BeZn₃SeS₃ in R3m, rhombohedral / PBEsol / calculated band gap: 2.35 eV
CaFeO₂Cl in C2/m, monoclinic, (100) surface, d_slab = 4.7 Å / HSE06 (remark: not the ground state; doubtful) / calculated band gap: 1.35 eV
VCo₃, thin (0001)-oriented layer, around 14 angstroms thick, outermost cobalt swapped out for nickel / HSE06 / calculated band gap: 0.00 eV
Sc2IrAl in P4/mmm, (110) surface, 4.7 Å film / HSE06 / calculated band gap: 0.00 eV
ScFe4As2 in P42/mnm, (100) surface, 10.4 Å film / HSE06 / calculated band gap: 0.00 eV
InAlTe₃ in Cmc2₁, orthorhombic / PBEsol+D3(BJ) / calculated band gap: 0.44 eV
CoAg in P3̄m1, trigonal, (101̄0) surface, d_slab = 7.0 Å / HSE06 / calculated band gap: 0.00 eV
Y₂IrSi₂ in C2/m, monoclinic, (010) surface, d_slab = 6.3 Å / HISS / calculated band gap: 0.00 eV
Ca₂CuFeO₃S, thin (100)-oriented layer, around 8 angstroms thick, outermost iron swapped out for manganese / optPBE-vdW / calculated band gap: 0.00 eV
YPd2Ga, (100) film, about 7 Å thick, with Si for the outermost Ga / HISS / calculated band gap: 0.00 eV
Hf₂TiMoN₂ in Amm2, orthorhombic / LDA / calculated band gap: 0.00 eV
BaAuSbSe3 in P21/m, (010) surface, 6.1 Å film / r²SCAN+SOC / calculated band gap: 1.12 eV